{"compound": "Ti4MoBi", "space_group": "C2/m, No. 12", "system": "(0 1 0) surface plane, film thickness 5.1 Å", "method": "r2SCAN", "average nearest-neighbor distance [angstrom]": 2.674, "film thickness (nucleus to nucleus) [angstrom]": 4.350, "minimum atomic pair distance r_min [angstrom]": 2.561}
{"compound": "V12Al3Sn", "space_group": "Fm-3, No. 202", "method": "r2SCAN", "remark": "doubtful: the cell and its end members may not have kept one structure", "enthalpy of mixing ΔH_mix from the Pm-3n end members V3Sn and V3Al [meV per atom]": 4.870}
{"compound": "MgY2Au", "space_group": "P4/mmm, No. 123", "system": "(1 1 0) surface plane, film thickness 10.4 Å", "method": "mBEEF", "electron work function [eV]": 3.7}
{"compound": "Zr5Te6", "space_group": "P-3m1", "method": "r2SCAN", "density of states within about 0.4 eV of the Fermi energy [states/eV per atom]": 0.561}
{"compound": "Sc5AgSeS7", "space_group": "R3m", "method": "r2SCAN", "effective mass of electrons [m0]": 0.66}
{"compound": "Cd4ZnSe2Te3", "space_group": "R3m", "system": "(11-20) surface, 8.8 Å film", "method": "HSE12", "conduction band minimum below the vacuum level [eV]": 3.7}
{"compound": "BaAuSbSe3", "space_group": "P21/m, No. 11", "method": "OFR2", "density of states within about 0.4 eV of the Fermi energy [states/eV per atom]": 0.109}
{"compound": "BaPdSn3", "space_group": "I4mm, No. 107", "system": "(1 0 0) surface plane, film thickness 9.8 Å", "method": "vdW-DF-cx", "remark": "doubtful: it includes the strain energy of another functional's geometry", "surface energy γ [J/m2]": 0.8}
{"compound": "trirutile NiTa2O6", "system": "cobalt-for-nickel substitution, on 1 of 4 sublattice sites", "method": "HSE06", "theoretical largest spacing between adjacent energy levels near the Fermi level [eV]": 3.834, "theoretical HOMO-LUMO gap [eV]": 3.834, "total magnetization of the cell [Bohr magnetons]": 9, "largest local spin magnetic moment μ_spin [Bohr magnetons]": 2.700}
{"compound": "IrCu", "space_group": "P4/nmm", "system": "(100) surface, 10.8 Å film", "method": "HSE06", "electron work function [eV]": 4.8}
{"compound": "La5Pb3Se", "space_group": "P63/mcm, No. 193", "method": "PBEsol", "density of states within about 0.4 eV of the Fermi energy [states/eV per atom]": 0.790}
{"compound": "Mg2Pd5PtB", "space_group": "I4mm, No. 107", "method": "RPA@r2SCAN", "ΔHf [eV atom⁻¹]": -0.6}
{"compound": "NaBH3", "space_group": "P-1", "system": "(100) surface, 14.3 Å film", "method": "r2SCAN+D3(BJ)", "remark": "doubtful: a missing or small moment may come from starting with too little spin, or none", "surface energy γ [J/m2]": 1.4}
{"compound": "Y2LuScO6", "space_group": "P-6m2, No. 187", "method": "r2SCAN", "harmonic mean of the directional hole effective masses [m0]": 1.141}
{"compound": "Sc5SbTe4", "space_group": "I4/m, No. 87", "method": "r2SCAN", "unit-cell parameter a [angstrom]": 9.318, "cell length c [angstrom]": 5.879}
{"compound": "Li2CeN2", "space_group": "P-3m1, No. 164", "system": "(10-11) surface plane, film thickness 10.7 Å", "method": "LAK", "conduction band minimum below the vacuum level [eV]": 1.9}
{"compound": "Ti4CoAg", "space_group": "P4/mmm, No. 123", "system": "(1 0 1) surface plane, film thickness 11.3 Å", "method": "PBEsol", "surface energy γ [J/m2]": 2.2}
{"compound": "Mn2Ga3", "space_group": "P4/m, No. 83", "system": "(1 0 0) surface plane, film thickness 9.0 Å", "method": "r2SCAN", "average nearest-neighbor distance [angstrom]": 2.633, "film thickness (nucleus to nucleus) [angstrom]": 8.407, "minimum atomic pair distance r_min [angstrom]": 2.586}
{"compound": "TiAg2Al", "space_group": "Fm-3m", "method": "PBEsol+DMFT", "theoretical band-gap energy [eV]": 0.0}
{"compound": "MoPd3", "space_group": "I4/mmm, No. 139", "system": "(1 0 0) surface plane, film thickness 5.7 Å", "method": "PBEsol", "electron work function [eV]": 4.8}
{"compound": "La3RhAg2In3", "space_group": "P-62m, No. 189", "system": "(10-10) surface plane, film thickness 13.0 Å", "method": "r2SCAN", "surface energy γ [J/m2]": 0.9}
{"compound": "Ca3Pd2Ag", "space_group": "P4/mmm", "system": "(110) surface, 10.0 Å film", "method": "HISS", "remark": "doubtful: it includes the strain energy of another functional's geometry", "surface energy γ [J/m2]": 0.6}
{"compound": "Ga2Al10SiAs5Sb6", "space_group": "P3m1, No. 156", "system": "mid pair", "method": "HSE06", "remark": "doubtful: it includes the strain energy of another functional's geometry", "E(pair) − E(isolated defects) [eV]": -0.061}
{"compound": "M-type LuTaO4", "system": "sulfur-for-oxygen substitution (3-fold site), on 1 of 16 sublattice sites", "method": "HSE06", "unit-cell parameter a [angstrom]": 7.089, "lattice constant b [angstrom]": 11.11, "cell length c [angstrom]": 5.092, "average distance from the dopant site to its nearest neighbor [angstrom]": 2.360, "relative variation of the volume per atom [%]": 5.052}